Computed values

According to DFT-PBE, Ba2PbSn3O9 (space group P4/mmm) (remark: doubtful) has a mean distance to the nearest neighbour of 2.244 Å, a lattice constant c of 12.46 Å and a mean distance from the Sn site to its 6 nearest neighbours of 2.077 Å.

At the DFT-PBE level, HfPd2 (space group I4/mmm) (+2.4% biaxial strain in the (001) plane, other dimensions held) shows a mean distance to the nearest neighbour of 2.830 Å, a shortest distance from Pd to its first shell of neighbours of 2.818 Å and a longest distance from Pd to its first shell of neighbours of 2.976 Å.

At the DFT-r2SCAN level, InAl3O6 (indium aluminum oxide) (space group R-3, No. 148) (keeping the GaAl3O6 lattice) shows a mean distance to the nearest neighbour of 1.835 Å and a mean distance from the In site to its 6 nearest neighbours of 2.101 Å.

At the DFT-PBEsol level, Pb3ZrTi2O9 (lead zirconium titanium oxide) (space group Pm, No. 6) (+1.6% axial strain along [001] at fixed cross-section) shows a mean distance to the nearest neighbour of 2.022 Å, a shortest distance from Ti to its first shell of neighbours of 1.747 Å and a longest distance from Ti to its first shell of neighbours of 2.262 Å.

At the DFT-PBEsol level, an atomically thin sheet of HfZrO3Te (uniaxial Δa/a_0 = +2% at fixed transverse dimensions, with a the shortest lattice vector) shows a mean distance to the nearest neighbour of 2.170 Å, a height between the outermost atoms of 5.640 Å, a shortest distance from Zr to its first shell of neighbours of 2.096 Å and a longest distance from Zr to its first shell of neighbours of 2.291 Å.

At the DFT-PBE level, Zr2As3PS12 (space group Pm) (+1.5% shear strain between [001] and [010]) shows a mean distance to the nearest neighbour of 2.186 Å, a shortest distance from Zr to its first shell of neighbours of 2.588 Å and a longest distance from Zr to its first shell of neighbours of 2.925 Å.

According to DFT-PBEsol, PtCo2NiSi4 (space group Pm) (on the lattice of PtPd2NiSi4) has a mean distance to the nearest neighbour of 2.361 Å and a mean distance from the Co site to its 10 nearest neighbours of 2.611 Å.

At the DFT-PBEsol level, CuAl2O2S2 (space group Imma) (+1.5% uniaxial strain along [010], other dimensions held) shows a mean distance to the nearest neighbour of 2.027 Å, a shortest distance from Al to its first shell of neighbours of 1.894 Å and a longest distance from Al to its first shell of neighbours of 1.955 Å.

According to DFT-PBE, Al2SbP (space group P-4m2, No. 115) (keeping the Al2SbAs lattice) has a mean distance to the nearest neighbour of 2.547 Å and a mean distance from the P site to its 4 nearest neighbours of 2.500 Å.

At the DFT-PBE level, Sc2MnS4Cl2 (space group I4/mmm, No. 139) (applied [110]–[001] shear of +1.5%) (remark: doubtful) shows a mean distance to the nearest neighbour of 2.392 Å and a longest distance from S to its first shell of neighbours of 2.532 Å.

According to DFT-PBEsol, HfGeSi2O8 (space group Pm, No. 6) (biaxially strained by +3% in the (010) plane, cell otherwise fixed) has a mean distance to the nearest neighbour of 1.880 Å, a shortest distance from Hf to its first shell of neighbours of 2.011 Å and a longest distance from Hf to its first shell of neighbours of 2.183 Å.

According to DFT-PBEsol, HZO (space group Pc, No. 7) (+2.4% axial strain along [010] at fixed cross-section) has a mean distance to the nearest neighbour of 2.068 Å, a shortest distance from Hf to its first shell of neighbours of 2.045 Å and a longest distance from Hf to its first shell of neighbours of 2.288 Å.

At the DFT-PBEsol level, H2CdSnO4 (space group P2/m) (on the lattice of H2CdGeO4) shows a mean distance to the nearest neighbour of 1.410 Å and a mean distance from the Sn site to its 6 nearest neighbours of 2.031 Å.

At the DFT-PBE level, an atomically thin sheet of HfZrTe2Se2 (biaxial strain ε_∥ = +0.8%) shows a mean distance to the nearest neighbour of 2.756 Å, a height between the outermost atoms of 3.367 Å, a shortest distance from Te to its first shell of neighbours of 2.917 Å and a longest distance from Te to its first shell of neighbours of 2.937 Å.

According to DFT-PBEsol, a sheet of LuNbN2Br2 (on the lattice of ScNbN2Br2) has a mean distance to the nearest neighbour of 2.270 Å, a height between the outermost atoms of 5.954 Å and a mean distance from the Lu site to its 4 nearest neighbours of 2.212 Å.

According to DFT-PBEsol, Bi2WO6 (space group Aea2) (+1.6% uniaxial strain along [001], other dimensions held) has a mean distance to the nearest neighbour of 1.993 Å, a shortest distance from W to its first shell of neighbours of 1.799 Å and a longest distance from W to its first shell of neighbours of 1.865 Å.

At the DFT-PBEsol level, CdZn2S3 (cadmium zinc sulfide) (space group P3m1, No. 156) (biaxially strained by +1.6% in the (0001) plane, cell otherwise fixed) shows a mean distance to the nearest neighbour of 2.369 Å, a shortest distance from S to its first shell of neighbours of 2.325 Å and a longest distance from S to its first shell of neighbours of 2.531 Å.

At the DFT-PBE level, CdHgSeTe (space group Pmm2, No. 25) (biaxially strained by -3% in the (001) plane, cell otherwise fixed) shows a mean distance to the nearest neighbour of 2.693 Å, a shortest distance from Te to its first shell of neighbours of 2.782 Å and a longest distance from Te to its first shell of neighbours of 2.794 Å.

At the DFT-PBE level, Hf3ZrO8 (hafnium zirconium oxide) (space group P-4m2, No. 115) (biaxially strained by +2.4% in the (001) plane, cell otherwise fixed) shows a mean distance to the nearest neighbour of 2.088 Å, a shortest distance from Hf to its first shell of neighbours of 2.086 Å and a longest distance from Hf to its first shell of neighbours of 2.087 Å.

According to DFT-r2SCAN, GaSc5N6 (gallium scandium nitride) (space group Amm2, No. 38) (biaxially strained by -1.5% in the (001) plane, cell otherwise fixed) has a mean distance to the nearest neighbour of 2.078 Å, a shortest distance from Sc to its first shell of neighbours of 2.052 Å and a longest distance from Sc to its first shell of neighbours of 2.215 Å.

According to DFT-PBE, an atomically thin sheet of hafnium oxide (biaxial strain ε_∥ = -1.2%) has a mean distance to the nearest neighbour of 2.093 Å, a height between the outermost atoms of 1.965 Å, a shortest distance from O to its first shell of neighbours of 2.093 Å and a longest distance from O to its first shell of neighbours of 2.093 Å.

According to DFT-PBEsol, Pb2SnS2Se (space group I4mm, No. 107) (+1.5% axial strain along [100] at fixed cross-section) has a mean distance to the nearest neighbour of 2.889 Å, a shortest distance from Se to its first shell of neighbours of 2.986 Å and a longest distance from Se to its first shell of neighbours of 3.038 Å.

According to DFT-PBEsol, Ag2SiTe3 (space group Cc, No. 9) (keeping the Ag2GeTe3 lattice) has a mean distance to the nearest neighbour of 2.610 Å and a mean distance from the Si site to its 4 nearest neighbours of 2.583 Å.

According to DFT-r2SCAN, Ga4As3Sb (space group R3m, No. 160) (biaxially strained by -2.4% in the (0001) plane, cell otherwise fixed) has a mean distance to the nearest neighbour of 2.447 Å, a shortest distance from As to its first shell of neighbours of 2.423 Å and a longest distance from As to its first shell of neighbours of 2.444 Å.

At the DFT-r2SCAN level, IrAgCuIn (space group Pmmm) (-2.25% biaxial strain in the (001) plane, other dimensions held) shows a mean distance to the nearest neighbour of 2.685 Å, a shortest distance from Ir to its first shell of neighbours of 2.685 Å and a longest distance from Ir to its first shell of neighbours of 2.835 Å.

At the DFT-PBE level, MnCrP2 (manganese chromium phosphide) (space group P-3m1, No. 164) (keeping the MnVP2 lattice) shows a mean distance to the nearest neighbour of 2.355 Å and a mean distance from the Cr site to its 6 nearest neighbours of 2.373 Å.

At the DFT-PBE level, tetragonal La2CoO4 (space group I4/mmm, No. 139) (+2% axial strain along [100] at fixed cross-section) shows a mean distance to the nearest neighbour of 2.157 Å, a shortest distance from O to its first shell of neighbours of 1.918 Å and a longest distance from O to its first shell of neighbours of 2.328 Å.

At the DFT-PBEsol level, rhombohedral neodymium oxyfluoride (biaxially strained by -4.5% in the (0001) plane, cell otherwise fixed) shows a mean distance to the nearest neighbour of 2.303 Å, a shortest distance from O to its first shell of neighbours of 2.251 Å and a longest distance from O to its first shell of neighbours of 2.318 Å.

At the DFT-PBEsol level, niobium dioxide (space group P42/mnm, No. 136) (keeping the VO2 lattice) shows a mean distance to the nearest neighbour of 1.876 Å and a mean distance from the Nb site to its 6 nearest neighbours of 1.923 Å.

At the DFT-r2SCAN level, the Ta-W compound TaW6 (space group C2/m, No. 12) (biaxially strained by -3.6% in the (001) plane, cell otherwise fixed) shows a mean distance to the nearest neighbour of 2.666 Å, a shortest distance from W to its first shell of neighbours of 2.657 Å and a longest distance from W to its first shell of neighbours of 2.731 Å.

At the DFT-PBEsol level, lanthanum yttrium oxide (space group P3m1, No. 156) (+2% axial strain along [0001] at fixed cross-section) shows a mean distance to the nearest neighbour of 2.340 Å, a shortest distance from Y to its first shell of neighbours of 2.232 Å and a longest distance from Y to its first shell of neighbours of 2.572 Å.

According to DFT-PBEsol, a sheet of WSO6 has a mean distance to the nearest neighbour of 1.644 Å, a height between the outermost atoms of 7.944 Å, a lattice constant a of 3.106 Å, a lattice constant b of 3.937 Å and a mean distance from the S site to its 5 nearest neighbours of 1.922 Å.